Calculated properties

r2SCAN predicts that orthorhombic BaZn2Si2O7 in Cmcm, No. 63 has a longest distance from Zn to its first shell of neighbours of 1.987 Å.

PBEsol predicts that Ti2FeIr2PdZnGa in I212121 (+2.4% uniaxial strain along [100]) has a longest distance from Zn to its first shell of neighbours of 3.246 Å and a mean transverse strain of -1.036 %.

HSE06 gives orthorhombic CdZn2STe2 in C222, No. 21 ((001) biaxial strain, ε = -1%) a longest distance from Zn to its first shell of neighbours of 2.669 Å and a strain normal to the (001) plane of 0.857 %.

r2SCAN predicts that orthorhombic Hg3ZnS2Se2 in Cmm2, No. 35 has a longest distance from Zn to its first shell of neighbours of 2.477 Å.

r2SCAN predicts that triclinic MgCd2Zn2O5 in P1, No. 1 has a longest distance from Zn to its first shell of neighbours of 2.003 Å.

r2SCAN predicts that orthorhombic AgZn5 in Cmmm, No. 65 (-1.5% uniaxial deformation along [010]) has a longest distance from Zn to its first shell of neighbours of 2.788 Å and a mean transverse strain of 0.525 %.

HSE06 gives orthorhombic ZnSnP14 in Pnma, No. 62 (+1.5% uniaxial deformation along [010]) a longest distance from Zn to its first shell of neighbours of 2.501 Å and a mean transverse strain of -0.409 %.

r2SCAN predicts that MgZnO2 in Cm (-0.8% biaxial strain in the (001) plane) has a longest distance from Zn to its first shell of neighbours of 1.994 Å and a strain normal to the (001) plane of 0.838 %.

r2SCAN gives orthorhombic Cu3ZnAl2 in Imma, No. 74 ((001) biaxial strain, ε = -2.4%) a longest distance from Zn to its first shell of neighbours of 2.570 Å and a strain normal to the (001) plane of 1.568 %.

HSE06 predicts that Ag2ZnSiS4 in Pc (at 6 GPa) has a longest distance from Zn to its first shell of neighbours of 2.313 Å and a change in volume of -7.654 %.

r2SCAN gives orthorhombic MgZn4O5 in Immm, No. 71 ((001) biaxial strain, ε = +2%) a longest distance from Zn to its first shell of neighbours of 2.173 Å and a strain normal to the (001) plane of -1.471 %.

r2SCAN predicts that orthorhombic Cs2ZnCl3F2 in Amm2, No. 38 has a longest distance from Zn to its first shell of neighbours of 2.392 Å.

r2SCAN predicts that orthorhombic BaCuZn2 in Cmcm, No. 63 has a longest distance from Zn to its first shell of neighbours of 2.765 Å.

r2SCAN gives orthorhombic Sc3Zn4Si4 in Immm, No. 71 (-2.4% uniaxial deformation along [010]) a longest distance from Zn to its first shell of neighbours of 2.861 Å and a mean transverse strain of 0.698 %.

r2SCAN predicts that monoclinic Y4ZnPdAu2Al8 in Cm, No. 8 (+3% uniaxial deformation along [001]) has a longest distance from Zn to its first shell of neighbours of 3.145 Å and a mean transverse strain of -0.666 %.

r2SCAN predicts that orthorhombic Zr2Zn3Al3 in Pmmm, No. 47 ((100) biaxial strain, ε = +1.5%) has a longest distance from Zn to its first shell of neighbours of 2.920 Å and a strain normal to the (100) plane of -0.875 %.